DFT results

1. O_i in a-In-Zn-O (In:Zn = 1:5), Q = -1, O coordination: 1 × Zn at 1.91 Å, 2 × In at 2.15, 2.15 Å: r2SCAN meta-GGA (remark: a learned potential made the glass; a lower form of another sort isn't counted) Bader charge of that O -0.97 e